Simulation summary

Formula	Method	Remark	Reaction threshold energy from thermochemistry at 0 K [eV]
neutral loss of CO on electron ionization of gaseous Mo(C2H4)(CO) (products: Mo(C2H4)⁺ + CO + 2 e⁻)	ωB97M-V//ωB97X-D3(BJ)	not checked against measurements; a ground state's spin is unsure	7.34
gas-phase dissociative electron attachment e⁻ + Ta(NEt)I3 → Ta(NEt)I2 + I⁻	r²SCAN-D4//ωB97X-D3(BJ)	not checked against measurements	0.50